Simulation summary

Within DFT-r2SCAN, a (100)-oriented slab of CsAgBr2 (around 10 angstroms thick, outermost silver swapped out for gold) is found to have an E_vac − E_CBM of 3.0 eV. the AgTl2CrCl6 (010) surface (C2/m) (13.8 Å thick layer) was studied in mBEEF, where its E_vac − E_CBM equals 5.3 eV. Within DFT-PBEsol, the (11-20) surface of SrMnTeO6 (P312) (7.6 Å film) is found to have an E_vac − E_CBM of 5.3 eV. Within HSEsol+SOC, a (11-20)-oriented slab of MgCuAs (around 8 Å in thickness, indices relative to the ordered structure's axes, outermost Mg exchanged for Cd) is found to have an E_vac − E_CBM of 4.3 eV. the Al2BP2As (11-20) surface (P3m1) (3.7 Å thick layer) was studied in DFT-HSE06, where its E_vac − E_CBM equals 3.7 eV. The (010) surface of Cd5STe4 (Cm) (6.8 Å film) was studied in DFT-PBEsol, where its E_vac − E_CBM equals 3.8 eV. Within DFT-HSE06, the KTlCu2Cl4 (010) surface (I222) (7.4 Å thick layer) (remark: doubtful: the cells may differ in a second way, such as a distortion that only some of them made, so their differences needn't come from the stated change) is found to have an E_vac − E_CBM of 3.0 eV. Within PBEsol+D3(BJ), the CdHgZn2Te4 (010) surface (Cm) (4.4 Å thick layer) is found to have an E_vac − E_CBM of 3.0 eV.